{"compound": "VMoN2 (11-20)", "space_group": "P-6m2, hexagonal", "system": "4.2 Å film", "method": "optB88-vdW", "density of states within about 0.2 eV of the Fermi level [states/eV per atom]": 0.611}
{"compound": "Ag3O4 (silver(II,III) oxide)", "space_group": "P21/c, monoclinic", "system": "(010) face, 9.2 Å film", "method": "DFT-PBEsol", "density of states within about 0.2 eV of the Fermi level [states/eV per atom]": 0.602}
{"compound": "VCoSi (100)", "space_group": "Pnma, orthorhombic", "system": "8.9 Å film", "method": "DFT-PBEsol", "density of states within about 0.2 eV of the Fermi level [states/eV per atom]": 0.840}
{"compound": "PtPdSi2", "space_group": "Pmc21", "system": "(010) surface, 18.2 Å film", "method": "DFT-PBE", "density of states within about 0.2 eV of the Fermi level [states/eV per atom]": 0.426}
{"compound": "hexagonal molybdenum phosphide (11-20)", "system": "6.4 Å film", "method": "DFT-PBE", "density of states within about 0.2 eV of the Fermi level [states/eV per atom]": 0.759}
{"compound": "L10 NiFe", "space_group": "P4/mmm", "system": "(110) surface, 8.7 Å film", "method": "DFT-r2SCAN", "density of states within about 0.2 eV of the Fermi level [states/eV per atom]": 0.689, "spin polarisation near the Fermi level [%]": -71.51, "largest spin moment on one atom [μB]": 3.163}
{"compound": "NbRu3Al2 (010)", "space_group": "Cmmm, orthorhombic", "system": "6.4 Å film", "method": "DFT-PBE", "density of states within about 0.2 eV of the Fermi level [states/eV per atom]": 0.515}
{"compound": "Hf2Mo2CN", "space_group": "Cmmm, orthorhombic", "method": "DFT-PBE", "density of states within about 0.2 eV of the Fermi level [states/eV per atom]": 0.595}
{"compound": "AlB2-type scandium diboride (11-20)", "space_group": "P6/mmm, hexagonal", "system": "7.8 Å film", "method": "AM05", "remark": "doubtful", "density of states within about 0.2 eV of the Fermi level [states/eV per atom]": 0.346}
{"compound": "L12 AuCu3 (111)", "space_group": "Pm-3m, cubic", "system": "6.4 Å film", "method": "DFT-PBE", "remark": "doubtful", "density of states within about 0.2 eV of the Fermi level [states/eV per atom]": 0.389}
{"compound": "β-Sn", "space_group": "I41/amd", "system": "(110) surface, 4.1 Å film", "method": "DFT-PBE", "density of states within about 0.2 eV of the Fermi level [states/eV per atom]": 0.560}
{"compound": "ordered TiSe0.5S0.5", "space_group": "P-6m2, hexagonal", "method": "DFT-r2SCAN", "density of states within about 0.2 eV of the Fermi level [states/eV per atom]": 0.595, "mean Fermi velocity [10⁵ m/s]": 2.374}
{"compound": "BaMnAu2", "space_group": "P4/mmm", "method": "DFT-PBEsol", "density of states within about 0.2 eV of the Fermi level [states/eV per atom]": 0.653, "mean Fermi velocity [10⁵ m/s]": 4.710, "spin polarisation near the Fermi level [%]": -42.05, "largest spin moment on one atom [μB]": 4.004}
{"compound": "Hf4CN", "space_group": "Cmmm", "system": "(010) surface, 3.8 Å film", "method": "DFT-PBE", "density of states within about 0.2 eV of the Fermi level [states/eV per atom]": 0.968}
{"compound": "WMo6 (11-20)", "space_group": "R-3, rhombohedral", "system": "5.9 Å film", "method": "DFT-PBE", "density of states within about 0.2 eV of the Fermi level [states/eV per atom]": 1.043}
{"compound": "ZrNiSi2 (100)", "space_group": "Pmn21, orthorhombic", "system": "7.7 Å film", "method": "DFT-PBE", "density of states within about 0.2 eV of the Fermi level [states/eV per atom]": 0.360}
{"compound": "MoP2 (molybdenum diphosphide)", "space_group": "C2/m, monoclinic", "system": "(100) face, 7.4 Å film", "method": "DFT (LDA)", "density of states within about 0.2 eV of the Fermi level [states/eV per atom]": 0.462}
{"compound": "Fe (iron)", "space_group": "Fm-3m, cubic", "system": "(110) face, 3.6 Å film", "method": "PW91", "remark": "doubtful", "density of states within about 0.2 eV of the Fermi level [states/eV per atom]": 2.414}
{"compound": "Al3Ag (111)", "space_group": "Pm-3m, cubic", "system": "14.1 Å film", "method": "RPBE", "remark": "doubtful", "density of states within about 0.2 eV of the Fermi level [states/eV per atom]": 0.430}
{"compound": "La3Ga (111)", "space_group": "Pm-3m, cubic", "system": "14.3 Å film", "method": "PW91", "density of states within about 0.2 eV of the Fermi level [states/eV per atom]": 1.303}
{"compound": "PtCoO2", "space_group": "R-3m", "system": "(11-20) surface, 5.6 Å film", "method": "DFT-PBEsol", "density of states within about 0.2 eV of the Fermi level [states/eV per atom]": 0.649}
{"compound": "PdNiGeSi", "system": "(010) film, about 12 Å thick (on the ordered crystal's own axes), with V for the outermost Ge", "method": "DFT-r2SCAN", "density of states within about 0.2 eV of the Fermi level [states/eV per atom]": 0.470, "spin polarisation near the Fermi level [%]": 21.80, "largest spin moment on one atom [μB]": 2.339}
{"compound": "YVSi2 (010)", "space_group": "Pmc21, orthorhombic", "system": "10.8 Å film", "method": "DFT-PBEsol", "density of states within about 0.2 eV of the Fermi level [states/eV per atom]": 0.867}
{"compound": "bcc molybdenum (111)", "system": "7.2 Å film", "method": "DFT-PBEsol", "density of states within about 0.2 eV of the Fermi level [states/eV per atom]": 0.941}